Calculated properties

Q: What does transition-state theory on r²SCAN+rVV10 give for the etch step H2O2(g) → H2O (near the surface, with no covalent bond to it) + O (on the site's own Si and its neighbour Si), with the surface's Si-Si (the named bond) parted (the first reaction of H2O2 near the Si-Si dimer bond of (*Ge)(*Si)(*SiH)SiH; Ge in place of one of the site's Si neighbours) on (2×1)-reconstructed Si(100) carrying one H on every dimer atom (1.18 nm^2 surface supercell) (remark: this method missed its lab check on barriers; another bond may react more easily)?
A: The log10 of the rate per vacant site in s⁻¹ for barrier crossing from the gas phase, 1 Torr and 25 °C is -6.1, the log10 of the rate per vacant site in s⁻¹ for barrier crossing from the gas phase, 1 Torr and 250 °C is -2.4, the log10 of the rate per vacant site in s⁻¹ for barrier crossing from the gas phase, 1 Torr and 600 °C is -0.2, the log10 of the rate constant (s⁻¹) from the adsorbed state at 25 °C is 0.3 and the log10 of the rate constant (s⁻¹) from the adsorbed state at 250 °C is 5.3.